Crystal  Symmetry  Case  Method  Remark  Volume per atom [Å³/atom]
ordered Si₀.₅Ge₀.₅  No. 156  -  Tersoff (force field)  -  21
Hg₄O₂TeS  No. 8  -  MACE-MPA-0 (machine-learned potential)  -  24
zincblende beryllium sulfide  -  -0.75% equibiaxial strain in (110)  DFT-PBEsol  -  14
Ti₃CuRh₂  No. 123  -  DFT-r2SCAN  -  15
SnHg₄Se₄Te  No. 119  -  DFT (LDA)  -  31
Zr₃Rh  No. 223  -  r²SCAN+SOC  -  20
Li₂Ga₂STe₃  No. 5  -  DFT-PBEsol  -  27
LiSe₂  No. 14  -  DFT-HSE06  -  24
La2NiZn  Fm-3m  -  PET-OMat-S (machine-learned potential)  -  24
SrMg₅N₂Sb₂  No. 139  -  DFT-HSE06  -  18
Mg₂NbN₃  No. 15  -  DFT-r2SCAN  -  12
CsIn₂  No. 74  -  DFT (LDA)  -  33
InAlO₃  No. 160  -1.2% equibiaxial strain in (112̄0)  LAK  -  11
Cr2MoCo  Fm-3m  -  DFT-PBEsol  doubtful  12
TiHfSb  No. 139  -  DFT-r2SCAN  -  21
CaIr₂O₆  No. 162  -  DFT-HSE06  doubtful  13